Calculated properties

PET-OMat-S (machine-learned potential) run on GeSe2(110) (I-42d, tetragonal), 10.7 Å thick film finished: surface energy = 0.4 J m⁻²
DFT (r2SCAN) run on Ga3Al2P5(11-20) (R3m, rhombohedral), 7.8 Å thick film (remark: doubtful: it includes the strain energy of another functional's geometry) finished: surface energy = 1.0 J m⁻²
PBE+U run on orthorhombic ZnGeN2(100), 13.6 Å thick film (remark: doubtful: it includes the strain energy of another functional's geometry) finished: surface energy = 1.6 J m⁻²
DFT-PBEsol run on CdZnTe2(11-20) (R3m, rhombohedral), 9.0 Å thick film (remark: doubtful: it includes the strain energy of another functional's geometry) finished: surface energy = 0.3 J m⁻²
PBE+D4 run on gray antimony (Sb), (0001) slab, 11.1 Å thick film (remark: doubtful: it includes the strain energy of another functional's geometry) finished: surface energy = 0.4 J m⁻²
DFT-PBEsol run on LaNi2B2C(100) (I4/mmm, tetragonal), 7.5 Å thick film finished: surface energy = 1.9 J m⁻²
revPBE+D3(BJ) run on CrB-type CaSi(001), 9.7 Å thick film (remark: doubtful: it includes the strain energy of another functional's geometry) finished: surface energy = 1.2 J m⁻²
SevenNet-l3i5+D3(BJ) (machine-learned potential) run on InGaZnO4(11-20) (R3m, rhombohedral), 8.3 Å thick film finished: surface energy = 1.3 J m⁻²
DFT-PBE run on polar orthorhombic ZrO2(100), 10.6 Å thick film (remark: doubtful: the cells may differ in a second way, such as a distortion that only some of them made, so their differences needn't come from the stated change) finished: surface energy = 1.1 J m⁻² [lab value: ZrO2 (amorphous): mean surface energy = 0.5 J/m² (surface in air, drop solution calorimetry)]
PET-MAD-S 1.6 (machine-learned potential) run on rock-salt HfN(001), 6.7 Å thick film finished: surface energy = 1.5 J m⁻²
DFT-PBE run on WMo2(11-20) (P-3m1, trigonal), 6.7 Å thick film finished: surface energy = 3.0 J m⁻²
MACE-MPA-0 (machine-learned potential) run on YNbO4 (P21), (100) surface, 10.2 Å film finished: surface energy = 0.8 J m⁻²